Computed values

gaseous NiH(dmap) (name: (1-dimethylamino-2-propoxo)hydridonickel) was studied in G0W0@ωB97X-D3(BJ)//ωB97X-D3(BJ) (remark: not checked against measurements), where its BE of occupied level 43 (levels counted from the highest, degeneracies grouped) equals 29.8 eV and its BE of occupied level 44 (levels counted from the highest, degeneracies grouped) equals 29.9 eV.
Within r²SCAN+rVV10, the band of the W-O stretch of O bonded to Ga and W (mixed with the Ga-O stretch of O bonded to Ga and W; one mode per cell) at the reacting site before the step O-H* + O-WF5* → (O)2WF4* + HF (earlier: WF6 binds at O-H and loses F as HF) on a-InGaZnO4 (6.9 OH/nm²) (in-plane cell area of 1.2 nm²) (remark: not checked against measurements; one small patch, and a learned potential made the glass) is found to have an integrated IR absorption intensity per cell, polarised along the surface normal of 33 km/mol.
aqueous Si–H oxidation of Si(OH)3-H with ClO⁻ as the oxidizing agent (3 extra explicit H2O, [etchant] = 1 M, multistep oxidation pathway) was studied in ωB97M-V/SMD//B3LYP-D4 (remark: this method missed its lab check; only the oxidant's O transfer was searched, and its Cl transfer may be much faster), where its gas-phase electronic energy term in the Gibbs free energy barrier ΔG‡ at 25 °C equals -61.6 kJ mol⁻¹, its continuum solvation term of the activation Gibbs energy ΔG‡ at 25 °C equals 61.0 kJ mol⁻¹, its zero-point component ΔE_ZPE of the Gibbs activation energy at 25 °C equals 14.4 kJ mol⁻¹, its thermal enthalpy component of the free energy barrier at 25 °C equals -5.2 kJ mol⁻¹ and its −TΔS contribution to ΔG‡ at 25 °C equals 63.9 kJ mol⁻¹.
Within RPBE on r²SCAN geometries, silver in place of an titanium atom in amorphous TiSi (averaged over the different sites) (remark: not checked against measurements; a learned potential made the glass; some hops differ from the host atom's; only 2 sites gave a value; sites were chosen for an easy hop of the host's atom) is found to have a defect-pair binding energy with a neighbouring V_Ti (positive: attractive, negative: repulsive) of 0.23 eV.